DFT results

- ordered GaSe0.625S0.375 (P3m1): PBE+D3(BJ) mean atomic volume 23.4 A^3/atom
- SnTe2 (tin ditelluride) (Fd-3m): DFT-LDA mean atomic volume 29.6 A^3/atom